First-principles data

## monoclinic HfO₂(-111) hydroxylated to 2.3 bridged and 2.3 terminal OH groups/nm², surface O atom (bonded to 2 Hf, and to C of the adsorbate; 0.9 Å below the adsorbate-free surface's top heavy atom) beside intact adsorbed MeCHO, 0.76 nm⁻² coverage
HSE06 ΔSCF on r²SCAN+rVV10 geometries results
remark: its lab check passed, but had no case like this; a bond of the surface opens
oxygen 1s ionisation energy referred to the adsorbate-free surface's vacuum level after calibration against a single measured line: 536.37 eV
ΔBE(O 1s) vs. the substrate peak: 1.17 eV

## (101) surface of α-cristobalite SiO₂ with a single-silanol density of 4.9 nm⁻², surface O atom (bonded to H, and to Ga of the adsorbate; accepting an H bond from O; 1.2 Å above the adsorbate-free surface's top heavy atom) beside reacted GaMe (split into GaHO (with OH from the slab, with no bond to the surface) and CH3 (on Si)), 0.61 nm⁻² coverage
HSE06 ΔSCF on r²SCAN+rVV10 geometries results
remark: its lab check passed, but had no case like this; other products may be lower
oxygen 1s ionisation energy referred to the adsorbate-free surface's vacuum level after calibration against a single measured line: 536.87 eV
ΔBE(O 1s) vs. the substrate peak: -1.08 eV

## InGaZnO₄ (amorphous, 6.9 surface OH per nm²), O atom (bonded to C, and to Ga of the surface) of intact adsorbed CO2, 0.86 nm⁻² coverage
r²SCAN ΔSCF on r²SCAN+rVV10 geometries results
remark: its lab check passed, but had no case like this; one small patch, and a learned potential made the glass; the surface is metastable, as it has a lower form; at best metastable, as a reacted form is lower; a bond of the surface opens
oxygen 1s ionisation energy referred to the adsorbate-free surface's vacuum level after calibration against a single measured line: 536.75 eV
ΔBE(O 1s) vs. the substrate peak: 2.20 eV
O 1s initial-state shift vs. the substrate line: 0.72 eV
core-hole screening contribution to the O 1s BE shift relative to the substrate signal: 1.48 eV

## hydroxylated wurtzite ZnO(0001), with 5.6 bridging OH per nm², O atom (bonded to H and C, and to Zn of the surface; accepting an H bond from O, donating an H bond to O) of intact adsorbed EtOH, coverage 0.92 per nm²
r²SCAN ΔSCF on r²SCAN+rVV10 geometries results
remark: the slab has an unscreened polarization field; the slab's own field lowers the top's lines by roughly 0.2 eV against the substrate's; at best metastable, as a reacted form is lower; a bond of the surface opens
oxygen 1s ionisation energy referred to the adsorbate-free surface's vacuum level after calibration against a single measured line: 535.54 eV
ΔBE(O 1s) vs. the substrate peak: 2.27 eV
O 1s initial-state shift vs. the substrate line: 1.01 eV

## clean Ru(0001), O atom (in C5O5W; bonded to C, and to Ru of the surface; O-C 1.25 Å, O-surface Ru 2.16 Å) of reacted W(CO)6 (split into C5O5W (on Ru) and CO (on Ru)), 0.99 nm⁻² coverage
PBEsol ΔSCF on r²SCAN+rVV10 geometries results
remark: its lab check passed, but had no case like this; other products may be lower
O 1s core-level binding energy relative to EF (calibrated against one experimental peak): 530.77 eV

## hydroxylated α-Al2O3(0001), with 15.3 bridging OH per nm², surface O atom (bonded to H and 2 Al, and to Al of the adsorbate; donating 2 H bonds to O; 0.1 Å above the adsorbate-free surface's top heavy atom) beside intact adsorbed AlF3, coverage 0.73 per nm²
r²SCAN ΔSCF on r²SCAN+rVV10 geometries results
remark: its lab check passed, but had no case like this
oxygen 1s ionisation energy referred to the adsorbate-free surface's vacuum level after calibration against a single measured line: 537.04 eV
ΔBE(O 1s) vs. the substrate peak: 2.80 eV
O 1s initial-state shift vs. the substrate line: 2.08 eV
core-hole screening contribution to the O 1s BE shift relative to the substrate signal: 0.72 eV

## amorphous SiO₂ layer between (0001)-oriented ruthenium electrodes with an additional 1.1 oxygen atoms per square nanometre, O atom (bonded to 1 Si at 1.61 Å and 1 Ru at 1.99 Å with an angle of 121°; 2.0 Å into the amorphous SiO2 from the electrode's outer plane) in a stack
LAK ΔSCF on r²SCAN geometries results
remark: atoms' shifts narrowly missed their lab check; one small model of the interface; the oxide's binding energies are probably too high
O 1s core-level binding energy referenced to EF and calibrated against one experimental peak: 529.53 eV

## (001)-oriented anatase TiO₂ after surface hydroxylation (4.7 × 10¹⁴ terminal OH groups/cm²), O atom (in C2F3O2; bonded to C; accepting an H bond from O) of the adsorbed product of the step OH* + CF3COOH → O2CCF3* + H2O, 0.78 nm⁻² coverage
HSE06 ΔSCF on r²SCAN+rVV10 geometries results
remark: its lab check passed, but had no case like this; the real surface's full reconstruction is left out; the product may have lower forms
oxygen 1s ionisation energy referred to the adsorbate-free surface's vacuum level after calibration against a single measured line: 537.63 eV
ΔBE(O 1s) vs. the substrate peak: 1.88 eV

## clean NiSi(010) (Pnma setting, b the shortest axis), O atom (bonded to C, and to Si of the surface; O-C 1.27 Å, O-surface Si 1.78 Å) of intact adsorbed W(CO)6, 0.89 nm⁻² coverage
RPBE ΔSCF on r²SCAN+rVV10 geometries results
remark: its lab check passed, but had no case like this; the thin slab distorts; the surface is metastable, as it has a lower form; a bond of the surface opens
O 1s core-level binding energy relative to EF (calibrated against one experimental peak): 532.34 eV

## bare (110) face of GaAs, O atom (bonded to H and C; donating an H bond to O) of intact adsorbed acetylacetone (enol), 0.74 nm⁻² coverage
r²SCAN ΔSCF on r²SCAN+rVV10 geometries results
remark: its lab check passed, but had no case like this; less sure, as electrons probably drifted into a level that the hole pulls down
oxygen 1s ionisation energy referred to the adsorbate-free surface's vacuum level after calibration against a single measured line: 538.73 eV

## clean Si(100)-p(2×2) with buckled dimers, O atom (bonded to C) of intact adsorbed CO2, 0.85 nm⁻² coverage
HSE06 ΔSCF on r²SCAN+rVV10 geometries results
remark: less sure, as electrons probably drifted into a level that the hole pulls down
oxygen 1s ionisation energy referred to the adsorbate-free surface's vacuum level after calibration against a single measured line: 536.05 eV

## Mo(110) with half a monolayer of O adsorbed at three-fold hollows in a (2×1) pattern, surface O atom (bonded to 3 Mo, and to Si of the adsorbate; 0.3 Å above the adsorbate-free surface's top heavy atom) beside reacted Si(nPr)Cl3 (split into C3H7Cl2Si (on O) and Cl (on Mo)), 0.89 nm⁻² coverage
PBEsol ΔSCF on r²SCAN+rVV10 geometries results
remark: its lab check passed, but had no case like this; other products may be lower
O 1s core-level binding energy relative to EF (calibrated against one experimental peak): 531.92 eV